Simulation summary

tetragonal Fe4 Re1 (space group No. 139) | PBEsol+DMFT | largest lasting moment of a d shell in the paramagnet: 1.951 μB | largest instantaneous moment of a d shell: 2.445 μB
tetragonal Ag1 Ga1 Ni2 (space group No. 123) | PBEsol+DMFT | largest lasting moment of a d shell in the paramagnet: 0.056 μB | largest instantaneous moment of a d shell: 0.981 μB | mass enhancement of the quasiparticles: 1.408
RhTeS2 (space group C2/m) | PBEsol+DMFT | largest lasting moment of a d shell in the paramagnet: 0.045 μB | largest instantaneous moment of a d shell: 1.171 μB | mass enhancement of the quasiparticles: 1.010
trigonal Co4 Fe3 Ge2 (space group No. 164) | PBEsol+DMFT | largest lasting moment of a d shell in the paramagnet: 2.504 μB | largest instantaneous moment of a d shell: 2.710 μB
tetragonal Nb2 Sb3 Si1 (space group No. 115) | PBEsol+DMFT | largest lasting moment of a d shell in the paramagnet: 0.055 μB | largest instantaneous moment of a d shell: 1.734 μB | mass enhancement of the quasiparticles: 1.068
ilmenite-type ZnTiO$_{3}$ (space group No. 148), (0001) in-plane biaxial strain of -1.2% | PBEsol+DMFT | largest lasting moment of a d shell in the paramagnet: 0.027 μB | largest instantaneous moment of a d shell: 1.176 μB
cubic Al1 Mn2 Mo1 (space group No. 225) | PBEsol+DMFT | largest lasting moment of a d shell in the paramagnet: 1.344 μB | largest instantaneous moment of a d shell: 2.437 μB | mass enhancement of the quasiparticles: 2.611
O1-NiO$_{2}$ (space group No. 164), -0.75% [1-100] uniaxial strain | PBEsol+DMFT | largest lasting moment of a d shell in the paramagnet: 0.050 μB | largest instantaneous moment of a d shell: 1.197 μB
orthorhombic Al4 Au1 Ru3 (space group No. 47) | PBEsol+DMFT | largest lasting moment of a d shell in the paramagnet: 0.050 μB | largest instantaneous moment of a d shell: 1.370 μB | mass enhancement of the quasiparticles: 1.098
YNi2Si2 (space group I4/mmm) | PBEsol+DMFT | largest lasting moment of a d shell in the paramagnet: 0.062 μB | largest instantaneous moment of a d shell: 0.985 μB | mass enhancement of the quasiparticles: 1.174
trigonal Co1 In1 Ni2 Sb1 (space group No. 156) | PBEsol+DMFT | largest lasting moment of a d shell in the paramagnet: 0.399 μB | largest instantaneous moment of a d shell: 1.439 μB | mass enhancement of the quasiparticles: 1.585
rhombohedral Cr1 Pb3 Se1 Te3 (space group No. 160) | PBEsol+DMFT | largest lasting moment of a d shell in the paramagnet: 4.229 μB | largest instantaneous moment of a d shell: 4.327 μB